DFT results

At the r2SCAN+rVV10 level, an inhibitor layer of benzenethiol (bound by PhSH → C6H5* + S* + ½ H2) on bare Ru(0001) (1.57 nm² cell) (remark: this method missed its lab check on layers' densities and losses; the first product reacted further; this form may be reached only by further steps) shows a reaction energy per added molecule (from 0 to 0.6 per nm²) of -5.23 eV, a reaction energy per added molecule (from 0.6 to 1.3 per nm²) of -4.82 eV, a reaction energy per added molecule (from 1.3 to 1.9 per nm²) of -4.56 eV and a reaction energy per added molecule (from 1.9 to 2.5 per nm²) of -2.18 eV.